First-principles data

formula & space group & theory & result \\
\hline
AlZn3Zr2 & Fmmm & r²SCAN & interband ε2 (3 eV) 11; interband ε2 (5 eV) 11 \\
Ga4PtIr3Sr2 & P-4m2 & r²SCAN & interband ε2 (0.5 eV) 49; interband ε2 (0.75 eV) 41; interband ε2 (1 eV) 41; interband ε2 (1.25 eV) 33; interband ε2 (1.5 eV) 25; interband ε2 (2 eV) 21 \\
Sn4Cu3MgBa2 & P-4m2 & r²SCAN & interband ε2 (3 eV) 13; interband ε2 (5 eV) 5.9 \\
Ga3RuHf2 & P63/mmc & r²SCAN & interband ε2 (0.5 eV) 24; interband ε2 (0.75 eV) 31; interband ε2 (1 eV) 31; interband ε2 (1.25 eV) 30; interband ε2 (1.5 eV) 23; interband ε2 (2 eV) 24 \\